DFT results

- manganese monosilicide (space group Pm-3m): PBEsol+DMFT largest local d moment surviving at long times in the paramagnet 0.392 μB, maximum equal-time d-shell moment 1.852 μB, quasiparticle mass enhancement 1.432
- FeCo3Al2 (space group P4/mmm), ε_[001] = -0.5%, uniaxial: PBEsol+DMFT largest local d moment surviving at long times in the paramagnet 2.510 μB, maximum equal-time d-shell moment 2.739 μB
- WNi2Si3 (space group Pmc21), (100)-plane biaxial strain: +1.5%: PBEsol+DMFT largest local d moment surviving at long times in the paramagnet 0.017 μB, maximum equal-time d-shell moment 0.983 μB, quasiparticle mass enhancement 1.082
- LiY2RuO6 (space group C2/m), at 10 gigapascals: PBEsol+DMFT largest local d moment surviving at long times in the paramagnet 2.271 μB, maximum equal-time d-shell moment 2.598 μB
- Pd2Co3In3 (space group P-62m): PBEsol+DMFT largest local d moment surviving at long times in the paramagnet 1.345 μB, maximum equal-time d-shell moment 1.752 μB, quasiparticle mass enhancement 4.792
- TiTa2Al2 (space group P4/mbm): PBEsol+DMFT largest local d moment surviving at long times in the paramagnet 0.143 μB, maximum equal-time d-shell moment 1.597 μB, quasiparticle mass enhancement 1.066
- CaLa2RhO6 (space group R-3): PBEsol+DMFT largest local d moment surviving at long times in the paramagnet 0.809 μB, maximum equal-time d-shell moment 1.407 μB
- MnCrP2 (space group P63/mmc): PBEsol+DMFT largest local d moment surviving at long times in the paramagnet 1.030 μB, maximum equal-time d-shell moment 2.126 μB, quasiparticle mass enhancement 2.194